{"formula": "Ca8Si19O40F12", "sg": "P1, No. 1", "xc": "PBEsol", "high-frequency dielectric constant ε_∞": 2.41, "lowest optical phonon frequency ω_opt(Γ) [1/cm]": 22, "maximum zone-center phonon frequency with LO-TO splitting [1/cm]": 1207}